{"formula": "HfOSe", "sg": "P213", "xc": "r2SCAN meta-GGA", "V/N [Å³ per atom]": 16.2}
{"formula": "KLiMg₂As₂", "sg": "P4/nmm, No. 129", "xc": "r2SCAN+rVV10", "calculated bandgap [eV]": 1.99}